First-principles data

With GGA-PBEsol, we obtain for H4CrO2Cl2 (C2/m, monoclinic) (spins 120° spiral) a net magnetic moment of 0.00 μB/atom.
With vdW-DF-C09, we obtain for VSn2Se6 (C2/m, monoclinic) (+3% uniaxial strain along [010], other dimensions held) a net magnetic moment of 0.13 μB/atom.
With HSE, we obtain for MnBeSeTe (P3m1, trigonal) (on the lattice of ZnBeSeTe) a net magnetic moment of 1.25 μB/atom.
With r²SCAN, we obtain for Fe3B2 (P4/mbm, tetragonal) (at 1.5 GPa) a net magnetic moment of 1.36 μB/atom.
With TASK, we obtain for ReCl6 (P-31m, trigonal) a net magnetic moment of 0.14 μB/atom.
With LDA (VWN), we obtain for Mg2GdNi9 (R-3m, rhombohedral) (remark: doubtful) a net magnetic moment of 0.57 μB/atom.
Experimentally, ZnMnF6 (phase not stated) has a saturation moment per atom of 0.359 μB (4.2 K). Calculations on ZnMnF6 (P312, trigonal) with HSE yield a net magnetic moment of 0.38 μB/atom.
Calculations on Mg2FeCu3 (R-3m) with r²SCAN (remark: not the ground state) yield a net magnetic moment of 0.44 μB/atom.
Experiment gives CoCr0.25Ga0.75 (alloy) at ambient pressure a saturation moment per atom of 0.35 μB (0 K, quenched, bulk magnetic measurements). With TASK, we obtain for CrCo4Ga3 (P4/mmm, tetragonal) (at 12 GPa) a net magnetic moment of 0.52 μB/atom.
With GGA-PBEsol, we obtain for KRhF6 (R-3, rhombohedral) a net magnetic moment of 0.25 μB/atom.
With HSE, we obtain for TiAg5 (P4/mmm) a net magnetic moment of 0.25 μB/atom.
With GGA-PBEsol, we obtain for Mn3Pt2Fe3 (R-3m, rhombohedral) (at 4.5 GPa) (remark: not the ground state) a net magnetic moment of 1.94 μB/atom.
With HSEsol, we obtain for LaCoNb2O7Br (P4/mmm, tetragonal) (-0.75% biaxial strain in the (001) plane) a net magnetic moment of 0.25 μB/atom.
In the lab, unstrained Fe0.25Ni0.75 (Pm-3m) shows a saturation moment per atom of 1.22 μB (single crystal, 300 K, atomically ordered, volume magnetization). Calculations on Ni3Fe (I4/mmm) (on the lattice of Ni3Sn) with rVV10 yield a net magnetic moment of 1.17 μB/atom.
With r²SCAN, we obtain for Gd2O3 (P-4m2, tetragonal) a net magnetic moment of 2.80 μB/atom.
With WC, we obtain for VO2 (Fm-3m, cubic) (on the lattice of WO2) a net magnetic moment of 0.33 μB/atom.
Calculations on Co2AgNi (P4/mmm, tetragonal) with GGA-PBEsol yield a net magnetic moment of 1.00 μB/atom.
With LDA (VWN), we obtain for UFe2Si2 (I4/mmm, tetragonal) (+0.75% biaxial strain in the (001) plane) a net magnetic moment of 0.00 μB/atom.
Calculations on Sr2CuN2O8 (C2/m, monoclinic) with GGA-PBEsol (remark: doubtful: two programs disagree under PBEsol) yield a net magnetic moment of 0.08 μB/atom.
Calculations on Co3Pd (Imm2, orthorhombic) with GGA-PBEsol yield a net magnetic moment of 1.37 μB/atom.
With r²SCAN, we obtain for Sc5Fe4Pd (P4/mmm, tetragonal) a net magnetic moment of 0.61 μB/atom.
With GGA-PBEsol, we obtain for Ba6Ni5O15 (R32, rhombohedral) (+2% biaxial strain in the (10-10) plane, other dimensions held) a net magnetic moment of 0.08 μB/atom.
Calculations on C10H2CuF12O4 (P-1, triclinic) with r2SCAN+D3(BJ)-ATM yield a net magnetic moment of 0.03 μB/atom.
With PBEsol+SOC, we obtain for ScIrCoSi (F-43m, cubic) a net magnetic moment of 0.25 μB/atom.
Calculations on Ru6CoIr (Pm-3) with GGA-PBEsol yield a net magnetic moment of 0.10 μB/atom.
Calculations on Fe6PtPdNi2 (P4mm, tetragonal) (-1.5% biaxial strain in the (001) plane) with r²SCAN yield a net magnetic moment of 1.94 μB/atom.
With GGA-PBEsol, we obtain for D023 MnPd3 (I4/mmm) (-4.5% biaxial strain in the (001) plane) a net magnetic moment of 1.13 μB/atom.
With GGA-PBEsol, we obtain for CoPtO3 (Cmmm) a net magnetic moment of 0.36 μB/atom.
With r²SCAN, we obtain for MoTlOCl4 (C2, monoclinic) a net magnetic moment of 0.14 μB/atom.
Calculations on KRbNaHoF6 (P4/nmm, tetragonal) with PBEsol+SOC yield a net magnetic moment of 0.39 μB/atom.
With BEEF-vdW, we obtain for Rb5RhSeO2 (P4/mmm, tetragonal) a net magnetic moment of 0.22 μB/atom.
Calculations on Li14Mn2O9 (P-3, trigonal) (+3% biaxial strain in the (0001) plane, other dimensions held) with SCAN+rVV10 yield a net magnetic moment of 0.40 μB/atom.